DFT-LDA gives Si2CO6 (C2) (+1.5% biaxial strain in the (001) plane, other dimensions held) a calculated electronic band gap of 5.98 eV.